amorphous SiO2 with 4.1 Si-CH3 per nm², C atom (in a molecule with no bond to the surface; bonded to 2 H and 2 C) of intact adsorbed (3-aminopropyl)triethoxysilane, coverage 0.69 per nm² by r2SCAN ΔSCF on r2SCAN+rVV10 geometries (remark: its lab check passed, but had no case like this; one small patch, and a learned potential made the glass) -> C 1s XPS binding energy referred to the vacuum level of the surface before adsorption and calibrated to a single measured peak 289.23 eV
Si0.5Ge0.5(100) slab with one Si-bound OH and one Ge-bound H per dimer, alternating between the two sides of the row, C atom (in C3H9Si; bonded to 3 H and Si; one of 3 alike) of the adsorbed product of the step O-H* + SiMe3(NMe2) → O-SiMe3* + HNMe2, adsorption density 0.82 nm⁻² by r2SCAN ΔSCF on r2SCAN+rVV10 geometries (remark: its lab check passed, but had no case like this; one random arrangement of the alloy; the product may have lower forms) -> C 1s XPS binding energy referred to the vacuum level of the surface before adsorption and calibrated to a single measured peak 288.70 eV
clean RuAl(110) slab, C atom (bonded to H, 2 C and Ni; one of 2 alike) of intact adsorbed NiCp2, adsorption density 1.00 nm⁻² by r2SCAN ΔSCF on r2SCAN+rVV10 geometries (remark: its lab check passed, but had no case like this; partly dissociated, with a bond stretched by over 18%) -> binding energy of the C 1s photoemission line (zero at the Fermi level, calibrated using one measured line) 283.91 eV
Ir(111) slab with a p(2×2) array of O adatoms in threefold fcc positions (¼ monolayer), C atom (bonded to 3 H and N; C-N 1.45 Å; one of 4 alike) of intact adsorbed ZrCp(NMe2)3, adsorption density 0.98 nm⁻² by RPBE ΔSCF on r2SCAN+rVV10 geometries (remark: its lab check passed, but had no case like this; the hole is probably overscreened in this small cell; a charge-transfer final state, so the main line may lie higher) -> binding energy of the C 1s photoemission line (zero at the Fermi level, calibrated using one measured line) 285.45 eV
clean TiN(100) slab, C atom (bonded to 3 H and Al) of intact adsorbed AlMe2Cl, adsorption density 0.86 nm⁻² by PBEsol ΔSCF on r2SCAN+rVV10 geometries (remark: its lab check passed, but had no case like this) -> binding energy of the C 1s photoemission line (zero at the Fermi level, calibrated using one measured line) 284.37 eV
amorphous HfO2 with 6.7 OH groups/nm², C atom (bonded to H and 2 C; one of 5 alike) of intact adsorbed aniline, adsorption density 0.84 nm⁻² by PBEsol ΔSCF on r2SCAN+rVV10 geometries (remark: its lab check passed, but had no case like this; one small patch, and a learned potential made the glass) -> C 1s XPS binding energy referred to the vacuum level of the surface before adsorption and calibrated to a single measured peak 289.46 eV
Ru(0001), with a quarter layer of O in hcp hollows (2×2), C atom (bonded to H, 2 C and Ru, and to Ru of the surface) of intact adsorbed Ru(EtCp)2, coverage 0.99 per nm² by PBEsol ΔSCF on r2SCAN+rVV10 geometries (remark: its lab check passed, but had no case like this) -> binding energy of the C 1s photoemission line (zero at the Fermi level, calibrated using one measured line) 284.56 eV
amorphous Al2O3 with 7.2 OH groups/nm², C atom (bonded to 2 H and 2 F) of intact adsorbed CH2F2, adsorption density 0.90 nm⁻² by HSE06 ΔSCF on r2SCAN+rVV10 geometries (remark: its lab check passed, but had no case like this; one small patch, and a learned potential made the glass; the surface is metastable, as it has a lower form; less sure, as electrons probably drifted into a level that the hole pulls down) -> C 1s XPS binding energy referred to the vacuum level of the surface before adsorption and calibrated to a single measured peak 295.96 eV
adsorbate-free wurtzite-type ZnO(10-10), C atom (in C2H6N; bonded to 3 H and N; C-N 1.42 Å) of the adsorbed product of the step Hf(NMe2)4 → Hf(NMe2)3* + NMe2*, adsorption density 0.75 nm⁻² by PBEsol ΔSCF on r2SCAN+rVV10 geometries (remark: its lab check passed, but had no case like this; the product may have lower forms) -> C 1s XPS binding energy referred to the vacuum level of the surface before adsorption and calibrated to a single measured peak 290.32 eV
clean NiSi(010) (Pnma setting, b the shortest axis), C atom (bonded to H and 2 O, and to Si of the surface) of intact adsorbed HCOOH, adsorption density 0.89 nm⁻² by PBEsol ΔSCF on r2SCAN+rVV10 geometries (remark: its lab check passed, but had no case like this; the thin slab distorts; the surface is metastable, as it has a lower form) -> binding energy of the C 1s photoemission line (zero at the Fermi level, calibrated using one measured line) 286.80 eV
clean C54-TiSi2(001), C atom (bonded to 3 H and C) of intact adsorbed Pt(MeCp)Me3, adsorption density 0.64 nm⁻² by PBEsol ΔSCF on r2SCAN+rVV10 geometries (remark: its lab check passed, but had no case like this; the thin slab distorts; the surface is metastable, as it has a lower form; partly dissociated, with a bond stretched by over 18%; at best metastable, as a reacted form is lower) -> binding energy of the C 1s photoemission line (zero at the Fermi level, calibrated using one measured line) 285.12 eV
pristine am-InGaZnO4 surface, C atom (bonded to 2 H, C and Zn) of intact adsorbed ZnEt2, adsorption density 0.86 nm⁻² by PBEsol ΔSCF on r2SCAN+rVV10 geometries (remark: its lab check passed, but had no case like this; one small patch, and a learned potential made the glass; at best metastable, as a reacted form is lower) -> C 1s XPS binding energy referred to the vacuum level of the surface before adsorption and calibrated to a single measured peak 289.38 eV
gaseous N,N'-diisopropyl-N'',N''-dimethylguanidine (Hguan), C atom (bonded to H, N and 2 C; C-N 1.47 Å, C-C 1.52 to 1.53 Å), one molecule in free space by PBEsol ΔSCF on r2SCAN+rVV10 geometries -> C 1s BE (vs. E_vac, one-point calibration to experiment) 291.52 eV, C 1s CLS relative to C coordinated to 4 H in an isolated CH4 molecule 0.68 eV
Si(100)-(2×1):Cl with Cl–Si–Si–Cl dimers, C atom (in C4H8O; bonded to H, O and C, and to Si of the surface) of reacted butanal (inserted into a surface Si-Si bond), adsorption density 0.85 nm⁻² by r2SCAN ΔSCF on r2SCAN+rVV10 geometries (remark: other products may be lower) -> C 1s XPS binding energy referred to the vacuum level of the surface before adsorption and calibrated to a single measured peak 290.82 eV
gaseous ethylbenzene (PhEt), C atom (bonded to 2 H and 2 C), one molecule in free space by HSE06 ΔSCF on r2SCAN+rVV10 geometries -> C 1s BE (vs. E_vac, one-point calibration to experiment) 290.63 eV, C 1s CLS relative to C coordinated to 4 H in an isolated CH4 molecule -0.21 eV
bare monoclinic ZrO2(-111), C atom (in C2H6N; bonded to 3 H and N; 1.3 Å above the adsorbate-free surface's top heavy atom) of the adsorbed product of the step SiMe3(NMe2) → SiMe3* + NMe2*, coverage 0.75 per nm² by PBEsol ΔSCF on r2SCAN+rVV10 geometries (remark: its lab check passed, but had no case like this; the product may have lower forms) -> C 1s XPS binding energy referred to the vacuum level of the surface before adsorption and calibrated to a single measured peak 290.65 eV
clean W(110), C atom (in C2H6Si; bonded to 3 H and Si, and to W of the surface) of the adsorbed product of the step SiMe3* → SiMe2* + Me* (earlier: SiMe3(NMe2) dissociates at its bond to NMe2), adsorption density 0.88 nm⁻² by PBEsol ΔSCF on r2SCAN+rVV10 geometries (remark: its lab check passed, but had no case like this; the product may have lower forms) -> binding energy of the C 1s photoemission line (zero at the Fermi level, calibrated using one measured line) 284.04 eV
bare MgO(100), C atom (bonded to H and 2 O, and to O of the surface) of intact adsorbed HCOOH, coverage 0.71 per nm² by HSE06 ΔSCF on r2SCAN+rVV10 geometries (remark: at best metastable, as a reacted form is lower) -> C 1s XPS binding energy referred to the vacuum level of the surface before adsorption and calibrated to a single measured peak 293.34 eV
gaseous tris(dimethylamido)(methyl)tin (SnMe(NMe2)3), C atom (bonded to 3 H and N; one of 6 alike), one molecule in free space by HSE06 ΔSCF on r2SCAN+rVV10 geometries -> C 1s BE (vs. E_vac, one-point calibration to experiment) 290.86 eV, C 1s CLS relative to C coordinated to 4 H in an isolated CH4 molecule 0.02 eV
(110) surface of molybdenum with a 2×1 superstructure of oxygen in threefold hollows at half-monolayer coverage, C atom (in C8H8O2Ru; bonded to H, 2 C and Ru; one of 2 alike) of reacted tricarbonyl(1,3-cyclohexadiene)ruthenium (split into C8H8O2Ru (on Mo and O) and CO (on Mo)), adsorption density 0.89 nm⁻² by RPBE ΔSCF on r2SCAN+rVV10 geometries (remark: its lab check passed, but had no case like this; other products may be lower) -> binding energy of the C 1s photoemission line (zero at the Fermi level, calibrated using one measured line) 283.72 eV
gaseous chlorodimethylaluminium dimer ([AlMe2Cl]2), C atom (bonded to 3 H and Al; one of 4 alike), one molecule in free space by HSE06 ΔSCF on r2SCAN+rVV10 geometries (remark: its lab check passed, but lacked some of these elements) -> C 1s BE (vs. E_vac, one-point calibration to experiment) 289.56 eV, C 1s CLS relative to C coordinated to 4 H in an isolated CH4 molecule -1.28 eV
hydroxylated (111)-oriented slab of bixbyite In2O3 with 3.4 bridged OH groups per nm², C atom (in C9H24HfN3; bonded to 2 H, N and C; one of 3 alike) of the adsorbed product of the step O-H* + Hf(NEtMe)4 → O-Hf(NEtMe)3* + HNEtMe, adsorption density 0.56 nm⁻² by HSE06 ΔSCF on r2SCAN+rVV10 geometries (remark: its lab check passed, but had no case like this; the product may have lower forms) -> C 1s XPS binding energy referred to the vacuum level of the surface before adsorption and calibrated to a single measured peak 289.38 eV
gaseous 4-methylamino-3-penten-2-one (Hacnac), C atom (bonded to O and 2 C), one molecule in free space by PBEsol ΔSCF on r2SCAN+rVV10 geometries -> C 1s BE (vs. E_vac, one-point calibration to experiment) 291.84 eV, C 1s CLS relative to C coordinated to 4 H in an isolated CH4 molecule 1.00 eV
gaseous 1,3-cyclohexadiene (chd), C atom (bonded to H and 2 C; C-C 1.34 to 1.50 Å; one of 2 alike), one molecule in free space by RPBE ΔSCF on r2SCAN+rVV10 geometries -> C 1s BE (vs. E_vac, one-point calibration to experiment) 289.88 eV, C 1s CLS relative to C coordinated to 4 H in an isolated CH4 molecule -0.96 eV
clean Cu(111), C atom (bonded to 2 C and N) of intact adsorbed aniline, adsorption density 1.14 nm⁻² by r2SCAN ΔSCF on r2SCAN+rVV10 geometries (remark: its lab check passed, but had no case like this) -> binding energy of the C 1s photoemission line (zero at the Fermi level, calibrated using one measured line) 285.81 eV